ordered Ca₀.₂₅Sr₀.₇₅S [P4/mmm] by MVS -> calculated VBM–CBM gap 3.1 eV